First-principles data

DFT-HSE06 gives tetragonal Bi4PtNiRu2Ti4 [I-4] an enthalpy of formation of -0.52 eV atom⁻¹.

DFT-HSE06 gives Ba3Al4 [Immm] a density of states within about 0.2 eV of the Fermi energy of 0.772 states/eV per atom.

PET-MAD-S 1.6 (machine-learned potential) gives a neutral Al vacancy (4-fold site) in BaZnAl3 [I4mm] (45-atom cell, from the pure elements) a defect formation energy of 1.43 eV.

DFT-HSE06 gives a neutral P-on-Pd antisite (site 1 of 3) in MgPd3P [P-1] (30-atom cell) a density of states within about 0.4 eV of the Fermi energy of 0.307 states/eV per atom.

SCAN+rVV10 predicts that WSi7GeC7 [Cm] (far pair) has a density of states within about 0.4 eV of the Fermi energy of 0.188 states/eV per atom.

DFT-r2SCAN predicts that a neutral O vacancy in Ba2LuIrO6 [Fm-3m] (30-atom cell, from the pure elements) has a defect formation energy of 4.06 eV.

DFT-r2SCAN gives a (100) slab of Ag6Pt5 (t_film ≈ 9 Å, surface ∥ parent {211}_cubic, outermost Pt → Pd) an E_vac − EF of 4.68 eV.

SevenNet-0 (machine-learned potential) gives monoclinic In4Ba4AsP3 [Pm] a polycrystalline transverse sound velocity of 1.654 km/s and a Debye temperature derived from elastic moduli of 173.4 K.